Computed values

compound & space group & case & functional & result & expt. \\
\hline
zinc-blende SZn & F-43m & biaxially strained by +1.5% in the (001) plane & DFT (PBEsol) & lowest optical phonon at the zone centre (negative if imaginary) 271.9 cm⁻¹; mean lattice thermal conductivity at 300 K 39.79 W/(m K); lattice thermal conductivity across the c axis at 300 K 40.39 W/(m K); lattice thermal conductivity along the c axis at 300 K 38.58 W/(m K); mean lattice thermal conductivity at 300 K with a single isotope of each element 45.26 W/(m K) & SZn (cubic, F-43m): thermal conductivity = 27 W/(m K) (single crystal, undoped); unstrained SZn (zincblende, F-43m): thermal conductivity = 0.26 W/(cm K) (300 K) \\
CHf2O & R3m & - & DFT (PBEsol) & lowest optical phonon at the zone centre (negative if imaginary) 75.06 cm⁻¹ & - \\